Benchmark for normal spinel Mg2SnO4 (Fd-3m)

### Longitudinal speed of sound
| source | value | notes |
|---|---|---|
| PBEsol | 7.036 km/s | calculated |
| r2SCAN+D3(BJ)-ATM | 7.255 km/s | calculated |
| MACE-MPA-0 (machine-learned potential) | 7.103 km/s | calculated |
| r²SCAN | 7.235 km/s | calculated |
| PET-OMat-S (machine-learned potential) | 7.295 km/s | calculated |
| PBE | 6.973 km/s | calculated |
| HSE06 | 7.297 km/s | calculated |
| rigid-ion Morse (force field) | 6.723 km/s | calculated |
| lab | 6.83 km/s | spinel, polycrystal |

### Lattice constant a
| source | value | notes |
|---|---|---|
| r²SCAN | 8.567 Å | calculated |
| PBE | 8.672 Å | calculated |
| PBEsol | 8.58 Å | calculated |
| HSE06 | 8.565 Å | calculated |
| lab | 8.6 Å | H1_1 (spinel type), diffraction |
| lab | 8.58 Å | spinel |
| lab | 8.597 Å | spinel |

### Transverse speed of sound
| source | value | notes |
|---|---|---|
| r2SCAN+D3(BJ)-ATM | 3.855 km/s | calculated |
| r²SCAN | 3.87 km/s | calculated |
| rigid-ion Morse (force field) | 3.22 km/s | calculated |
| PBEsol | 3.703 km/s | calculated |
| PBE | 3.768 km/s | calculated |
| MACE-MPA-0 (machine-learned potential) | 3.789 km/s | calculated |
| PET-OMat-S (machine-learned potential) | 4.133 km/s | calculated |
| HSE06 | 3.926 km/s | calculated |
| lab | 3.91 km/s | spinel, polycrystal |

### Density
| source | value | notes |
|---|---|---|
| PBEsol | 4.864 g/cm³ | calculated |
| PBE | 4.712 g/cm³ | calculated |
| HSEsol | 4.99 g/cm³ | calculated |
| r2SCAN+U | 4.88 g/cm³ | calculated |
| r²SCAN | 4.88 g/cm³ | calculated |
| HSE06 | 4.89 g/cm³ | calculated |
| lab | 4.74 g/cm³ | - |
| lab | 4.864 g/cm³ | spinel, X-ray density |